When TiNi6Ga in P4/mmm is calculated with DFT-r2SCAN, the ħω_p is 3.04 eV, the rms band velocity at the Fermi level is 2.62 ×10⁵ m/s, the ρ0λ product is 17.4 ×10⁻¹⁶ Ω m², the lowest free-carrier plasma energy is 2.91 eV, the largest principal plasma frequency is 3.11 eV and the figure of merit ρλ along the optimal transport axis is 16.9 ×10⁻¹⁶ Ω m². We ran DFT-r2SCAN on HfRu5Ga4 in P4/mmm and found that its ħω_p is 5.44 eV, its rms band velocity at the Fermi level is 4.99 ×10⁵ m/s, its ρ0λ product is 9.72 ×10⁻¹⁶ Ω m², its lowest free-carrier plasma energy is 3.82 eV, its largest principal plasma frequency is 6.09 eV and its figure of merit ρλ along the optimal transport axis is 7.92 ×10⁻¹⁶ Ω m². We ran DFT-r2SCAN on Na3 O12 Ta4 Yb1 in Pm and found that its ħω_p is 2.55 eV, its rms band velocity at the Fermi level is 3.78 ×10⁵ m/s, its ρ0λ product is 29.0 ×10⁻¹⁶ Ω m², its lowest free-carrier plasma energy is 2.45 eV, its largest principal plasma frequency is 2.61 eV and its figure of merit ρλ along the optimal transport axis is 28.1 ×10⁻¹⁶ Ω m². We ran DFT-r2SCAN on Ga1 Mn1 Pt1 Rh1 in Pmmm and found that its ħω_p is 4.02 eV, its rms band velocity at the Fermi level is 5.60 ×10⁵ m/s, its ρ0λ product is 18.1 ×10⁻¹⁶ Ω m², its lowest free-carrier plasma energy is 3.17 eV, its largest principal plasma frequency is 5.29 eV and its figure of merit ρλ along the optimal transport axis is 10.6 ×10⁻¹⁶ Ω m².